Computed values

crystal	symmetry	system	functional	computed widest gap near the Fermi level [eV]	computed gap between filled and empty levels [eV]
SnSi₅C₆	P3m1	N atom occupying a C lattice site (site 1 of 6), 16.7% N	r2SCAN+D3(BJ)	0.881	0.000